DFT results

crystal & symmetry & case & theory & result \\
\hline
CdBiRbTe$_3$ & #63 & - & r2SCAN+rVV10 & density 6.13 g/cm³; energy above competing phases -3 meV/atom; cohesive energy 2.70 eV/atom \\
CaBa$_4$LiSi$_8$B$_4$O$_{28}$ & #42 & - & PBEsol & density 3.57 g/cm³; energy above competing phases 36 meV/atom; states at Fermi level 0.27 per eV per atom \\
SbB$_3$O$_6$ & #5 & - & r2SCAN+rVV10 & density 3.89 g/cm³; energy above competing phases -23 meV/atom; cohesive energy 6.20 eV/atom \\
Fe2MnSi & Fm-3m & - & r2SCAN & density 7.49 g/cm³; energy above competing phases 85 meV/atom; cohesive energy 4.49 eV/atom; states at Fermi level 0.58 per eV per atom \\
Hf8RuTe6 & Pmmn & - & r2SCAN & density 10.04 g/cm³; energy above competing phases 32 meV/atom; cohesive energy 5.47 eV/atom; states at Fermi level 0.45 per eV per atom \\
Pr$_{2}$CuGa$_{3}$ & No. 191 & - & r2SCAN & density 6.87 g/cm³; energy above competing phases 19 meV/atom; states at Fermi level 0.61 per eV per atom \\
CaCs$_2$Br$_4$ & #139 & - & r2SCAN & density 3.57 g/cm³; energy above competing phases 2 meV/atom; cohesive energy 3.45 eV/atom \\
SrSiP$_2$ & #15 & - & r2SCAN & density 3.20 g/cm³; energy above competing phases -11 meV/atom; cohesive energy 4.15 eV/atom \\
RuMnBa$_2$O$_6$ & #12 & - & r2SCAN & density 6.59 g/cm³; energy above competing phases 29 meV/atom; cohesive energy 5.37 eV/atom \\
AlFe$_6$Ge & #166 & - & r2SCAN & density 7.51 g/cm³; energy above competing phases 50 meV/atom; cohesive energy 4.51 eV/atom; states at Fermi level 0.92 per eV per atom \\
Al$_2$Mn$_3$B$_2$ & #65 & no spin & r2SCAN & density 5.84 g/cm³; cohesive energy 4.40 eV/atom; states at Fermi level 0.759 per eV per atom \\
TaLi$_2$O$_3$ & #71 & - & r2SCAN+rVV10 & density 7.46 g/cm³; energy above competing phases 99 meV/atom; cohesive energy 5.96 eV/atom; states at Fermi level 0.18 per eV per atom \\